Simulation summary

- amorphous HfO2 with 6.7 OH per nm², reaction O-[C6H15Si]* + HfCl4 → O-HfCl3* + [C6H15Si]Cl at a full inhibitor layer of butyl(dimethylamino)dimethylsilane (bound by SiMe2(nBu)(NMe2) + H* → SiC6H15* + C2H7N; 2.5 per nm²), 1.19 nm² cell, gas at 10 Pa: transition-state theory on rev-vdW-DF2//r²SCAN+rVV10 (remark: not checked against measurements; one patch of a glass that a learned potential made; with estimated vibrations) log10(net TOF / s⁻¹) at 150 °C, without competing reactions -22.2, log10(net TOF / s⁻¹) at 250 °C, without competing reactions -18.4, log10(net TOF / s⁻¹) at 350 °C, without competing reactions -15.8
- bare Ru(0001), reaction [C4H9S]* + AlH3(NMe3) → H* + [C4H9S]AlH2(NMe3)* (AlH3(NMe3) = trihydrido(trimethylamine)aluminium) at a full inhibitor layer of butanethiol (bound by BuSH → C4H9S* + ½ H2; 5.7 per nm²), less one molecule per cell,, 1.57 nm² cell, gas at 10 Pa: transition-state theory on r²SCAN+rVV10 (remark: not checked against measurements; a higher saddle may lie on the way; an upper limit; with estimated vibrations) log10 of the reactive sticking coefficient at 250 °C 0.0
- amorphous MoO3 with 4.1 OH per nm² (a model of molybdenum's native oxide), reaction O-H* + HfCl4 → O-HfCl3* + HCl at a full inhibitor layer of pyridine (bound by pyridine → C5H4N* + H*; 2.0 per nm²), 1.46 nm² cell, gas at 10 Pa: transition-state theory on optB88-vdW//r²SCAN+rVV10 (remark: not checked against measurements; a structure isn't fully relaxed; from a constrained structure, not a true saddle; its electronic state is in doubt; one patch of a glass that a learned potential made; with estimated vibrations) log10(net TOF / s⁻¹) at 150 °C, without competing reactions 4.0
- model SiOCH: methylated a-SiO2, 2.8 Si-CH3 nm⁻², 1.4 OH nm⁻², hydridodimethylaluminium adsorbed on a full inhibitor layer of (dimethylamino)trimethylsilane (bound by SiMe3(NMe2) + H* → SiC3H9* + C2H7N; 0.7 per nm²), 1.45 nm² surface unit cell: rev-vdW-DF2//r²SCAN+rVV10 (remark: not checked against measurements; one patch of a glass that a learned potential made; the slab may have a lower form) energy change on adsorption of the intact molecule (negative if bound) -0.77 eV
- Mo(110) (clean surface), reaction Si(OH)(OtBu)3 → Si(OtBu)3* + OH* (Si(OH)(OtBu)3 = tris(tert-butoxy)(hydroxy)silane) at a full inhibitor layer of (dimethylamino)trimethylsilane (bound by SiMe3(NMe2) → SiC5H14N* + ½ H2; 2.0 per nm²), A = 1.54 nm², P = 10 Pa: transition-state theory on optB88-vdW//r²SCAN+rVV10 (remark: not checked against measurements; from a constrained structure, not a true saddle; the inhibitors move aside, over an unknown barrier; with estimated vibrations) Arrhenius activation energy at 250 °C, relative to the adsorbed state 1.58 eV, lg(k/s⁻¹) for the reaction starting from the adsorbed state, 250 °C -3.0, log10 of the reactive sticking coefficient at 250 °C -14.3
- OH-terminated amorphous Al2O3 (7.2 OH nm⁻²), reaction O-H* + SiHCl3 → O-SiHCl2* + HCl, 1.11 nm² surface unit cell: r²SCAN+rVV10 (remark: not checked against measurements; one patch of a glass that a learned potential made; other bonds change too; the slab has a lower form) reaction energy before product desorption, relative to the separated reactants -1.46 eV
- clean (100)-oriented TiN surface, reaction MoCl5 → MoCl5* (between the inhibitors) at a full inhibitor layer of benzenethiol (bound by PhSH → C6H5S* + ½ H2; 2.8 per nm²), A = 1.78 nm², P = 10 Pa: transition-state theory on optB88-vdW//r²SCAN+rVV10 (remark: not checked against measurements; a lower path may exist; from a constrained structure, not a true saddle; the inhibitors move aside, over an unknown barrier; the product can fall back, so it assumes a further step that takes 1 s; the top may be a constrained point on the way into the layer; with estimated vibrations) log10(net TOF / s⁻¹) at 250 °C, without competing reactions -5.5, log10(net TOF / s⁻¹) at 400 °C, without competing reactions -1.5, log10(net TOF / s⁻¹) at 550 °C, without competing reactions -1.0
- Pt(111) (clean surface), reaction Ru(tmm)(CO)3 → Ru(tmm)(CO)2* + CO* (Ru(tmm)(CO)3 = tricarbonyl(trimethylenemethane)ruthenium) at a full inhibitor layer of 3-hexyne (bound by hexyne → C6H9* + ½ H2; 3.0 per nm²), 1.67 nm² surface unit cell: optB88-vdW//r²SCAN+rVV10 (remark: not checked against measurements; a higher saddle may lie on the way; a surface atom is drawn up, over an unknown barrier; an unconfirmed saddle; the inhibitors move aside, over an unknown barrier) transition-state energy relative to the separated reactants 1.92 eV, activation energy Ea referenced to the adsorbed state 2.70 eV, ETS(inhibited) − ETS(uninhibited), each at its best site 4.95 eV
- native cobalt oxide, modelled as wurtzite CoO(0001) with 5.7 bridging OH/nm², MoO2Cl2 adsorbed on a full inhibitor layer of 3-hexyne (bound by hexyne + H* → C6H11*; 2.8 per nm²), A = 1.40 nm², P = 10 Pa: transition-state theory on r²SCAN+rVV10 (remark: not checked against measurements; with estimated vibrations) log10 of the equilibrium fractional coverage by the intact molecule at 400 °C, ignoring reactions -9.7
- W(110) (clean surface), tricarbonyl(cycloheptatriene)molybdenum adsorbed on a full inhibitor layer of pyridine (bound by pyridine → C5H4N* + ½ H2; 4.7 per nm²), A = 1.48 nm², P = 10 Pa: transition-state theory on r²SCAN+rVV10 (remark: not checked against measurements; with estimated vibrations) log10 of the equilibrium fractional coverage by the intact molecule at 250 °C, ignoring reactions -8.9
- hydroxylated hexagonal La2O3(0001), with 10.0 OH per nm², reaction [C4H9S]* + HfCl4 → Cl* + [C4H9S]HfCl3 at a full inhibitor layer of butanethiol (bound by BuSH + OH* → C4H9S* + H2O; 5.8 per nm²), less one molecule per cell,, 1.20 nm² cell, gas at 10 Pa: transition-state theory on ωB97M-V//r²SCAN+rVV10 (remark: not checked against measurements; from a constrained structure, not a true saddle; other bonds change too; the slab has a lower form; the surface has many forms, and lower ones may exist; the true top may be higher; with estimated vibrations) log10(net TOF / s⁻¹) at 150 °C, without competing reactions -5.0, log10(net TOF / s⁻¹) at 250 °C, without competing reactions -4.6, log10(net TOF / s⁻¹) at 350 °C, without competing reactions -4.2
- amorphous Si3N4, surface groups: 4.3 NH2/nm² + 4.3 NH/nm², HfCl4 adsorbed on a full inhibitor layer of octylphosphonic acid (bound by OctPO3H2 + NH2* → PC8H18O3* + NH3; 4.3 per nm²), 1.16 nm² surface unit cell: rev-vdW-DF2//r²SCAN+rVV10 (remark: not checked against measurements; one patch of a glass that a learned potential made; the slab has a lower form) energy change on adsorption of the intact molecule (negative if bound) -0.32 eV
- Si(100)-(2×1), with one H on each dimer atom, carrying the product of Si-H* + Ru(cymene)(chd) → Si-Ru(cymene)(chd·H)*, reaction Ru(cymene)(chd·H)* + H2 → RuH(cymene)* + chd·H2, 1.18 nm² surface unit cell: HSE06-D3(BJ)//r²SCAN+rVV10 (remark: not checked against measurements; the precursor's own reaction is doubtful) energy of the separated products relative to the separated reactants -0.49 eV
- Si0.5Ge0.5(100)-(2×1) slab with one H adsorbed on each atom of the surface dimers, reaction Ge-H* + MoO2Cl2 → Ge-(MoO2Cl2·H)*, A = 1.22 nm², P = 10 Pa: transition-state theory on optB88-vdW//r²SCAN+rVV10 (remark: r2SCAN+rVV10 missed its lab check on sticking probabilities; one random arrangement of the alloy; with estimated vibrations) lg(k/s⁻¹) for the reaction starting from the adsorbed state, 250 °C 3.7
- bare Cu(111), reaction Mo(PhEt)2 → C16H19Mo* + H* (by C-H scission; Mo(PhEt)2 = bis(ethylbenzene)molybdenum), 1.48 nm² cell, gas at 10 Pa: transition-state theory on optB88-vdW//r²SCAN+rVV10 (remark: r2SCAN+rVV10 missed its lab check on sticking probabilities; a structure isn't fully relaxed; assumes that the H is carried off; crowded by its periodic images; the adsorbed molecule is an ion; the path was followed in a higher electronic state; the saddle may be that of another motion; with estimated vibrations) log10(net TOF / s⁻¹) at 150 °C, without competing reactions -5.2, log10(net TOF / s⁻¹) at 250 °C, without competing reactions -1.8, log10(net TOF / s⁻¹) at 350 °C, without competing reactions -0.8, log10(net TOF / s⁻¹) at 450 °C, without competing reactions -0.7
- hydroxylated (-111) surface of monoclinic ZrO2, with 4.5 bridging OH groups per nm², tetrakis(dimethylamido)zirconium adsorbed on a full inhibitor layer of aniline (bound by aniline + OH* → C6H6N* + H2O; 2.3 per nm²), less one molecule per cell,, A = 1.33 nm², P = 10 Pa: transition-state theory on HSE06-D3(BJ)//r²SCAN+rVV10 (remark: not checked against measurements; with estimated vibrations) log10 of the equilibrium fractional coverage by the intact molecule at 250 °C, ignoring reactions -0.2
- Cu2O(100) with 5.6 bridging OH per nm² (a model of copper's native oxide), carrying the product of O-H* + Ru(EtCp)(dmpd) → O-Ru(EtCp)* + Hdmpd, H2 adsorbed, A = 1.43 nm², P = 10 Pa: transition-state theory on r²SCAN+rVV10 (remark: not checked against measurements; the precursor's own reaction is doubtful) log10 of the equilibrium fractional coverage by the intact molecule at 250 °C, ignoring reactions -7.8
- bare c-TaN(100) (distorted), reaction Hf(NEtMe)4 → C12H31HfN4* + H* (by C-H scission, on the surface's metal atoms; Hf(NEtMe)4 = tetrakis(ethylmethylamido)hafnium), A = 1.54 nm², P = 10 Pa: transition-state theory on optB88-vdW//r²SCAN+rVV10 (remark: r2SCAN+rVV10 missed its lab check on sticking probabilities; a structure isn't fully relaxed; its electronic state is in doubt; the ideal slab's distortion is peculiar to this cell; with estimated vibrations) log10(net TOF / s⁻¹) at 150 °C, without competing reactions 1.0, log10(net TOF / s⁻¹) at 250 °C, without competing reactions 3.2, log10(net TOF / s⁻¹) at 350 °C, without competing reactions 4.0, log10(net TOF / s⁻¹) at 450 °C, without competing reactions 4.0
- amorphous Ta2O5 (4.7 OH/nm²) after O-H* + RuCpEt(CO)2 → O-Ru(C5H5)(CO)2* + C2H6, H2 adsorbed, A = 1.27 nm², P = 10 Pa: transition-state theory on ωB97M-V//r²SCAN+rVV10 (remark: not checked against measurements; one patch of a glass that a learned potential made; the slab has a lower form) log10 of the equilibrium fractional coverage by the intact molecule at 250 °C, ignoring reactions -7.8